Simulation summary

We ran rev-vdW-DF2//r2SCAN+rVV10 on the reaction Ru(chd)(CO)3 → Ru(chd)(CO)2* + CO* (Ru(chd)(CO)3 = tricarbonyl(1,3-cyclohexadiene)ruthenium) at a full inhibitor layer of trimethoxy(propyl)silane (bound by Si(nPr)(OMe)3 → SiC6H15O3* + ½ H2; 1.9 per nm²) on clean ruthenium (0001) surface (in-plane cell area 1.57 nm²) (remark: not checked against measurements; the inhibitors move aside, over an unknown barrier) and found that its reaction energy (from the separated reactants to the adsorbed products) is -1.78 eV.
We ran r2SCAN+rVV10//rev-vdW-DF2 on the elementary step CH₂C(O)CC(C)O* + O* → CHC(O)CC(C)O* + OH* on Mo(321) (remark: not checked against measurements) and found that its reaction energy (each species adsorbed separately) is 0.20 eV.